Computed values

OH-terminated amorphous SiO2 (4.1 OH nm⁻²), band of the bend of CH bonded to two C and Ru (mixed with the C-C stretch of CH bonded to two C and Ru; the highest in wavenumber of 3 such; 2 modes per cell) at the reacting site before the step O-H* + O-Ru(EtCp)* → (O)2Ru* + EtCpH (earlier: Ru(EtCp)(dmpd) binds at O-H and loses dmpd as Hdmpd; dmpd = 2,4-dimethylpentadienyl), 1.5 nm² surface cell
functional: r2SCAN+rVV10
remark: one small patch, and a learned potential made the glass
share of the named motion in the band: 45 %

bare Mo(110), band of the antisymmetric stretch of H bonded to B and Mo (mixed with the symmetric stretch of H bonded to B and Mo; one mode per cell) at the reacting site after the step BH3 → BH2* + H*, 1.1 nm² cell
functional: r2SCAN+rVV10
remark: the product may have lower forms
share of the named motion in the band: 71 %

β-phase Si3N4 (0001) surface with areal densities of 6.0 NH2/nm² and 6.0 NH/nm², band of the rock of NH2 bonded to Hf and Si (mixed with the twist of NH2 bonded to Hf and Si; one mode per cell) at the reacting site before the step N-HfCl3* + N2H4 → N-HfCl2(NHNH2)* + HCl (earlier: HfCl4 binds at N-H and loses Cl as HCl), 1.5 nm² surface cell
functional: r2SCAN+rVV10
remark: less sure, as it couples to atoms that were held
share of the named motion in the band: 40 %

Ge(100)-p(2×2) (clean, buckled dimers), band of the skeletal bend at N bonded to two C, Ge and Hf (mixed with the skeletal bend at Ge bonded to three Ge and N; rock of CH3 bonded to C; the highest in wavenumber of 3 such; one mode per cell) at the reacting site after the step Hf(NEtMe)4 → Hf(NEtMe)3* + NEtMe*, 1.3 nm² surface cell
functional: r2SCAN+rVV10
remark: the product may have lower forms
share of the named motion in the band: 34 %

hydroxylated hexagonal La2O3(0001), with 10.0 OH per nm², band of the La-O stretch of O bonded to Hf and three La (mixed with the La-O stretch of OH bonded to three La; the lower in wavenumber of 2 such; one mode per cell) at the reacting site after the step O-H* + O-HfCl3* → (O)2HfCl2* + HCl (earlier: HfCl4 binds at O-H and loses Cl as HCl), 1.2 nm² cell
functional: r2SCAN+rVV10
remark: one of several forms of this termination; the product may have lower forms; less sure, as it couples to atoms that were held
share of the named motion in the band: 44 %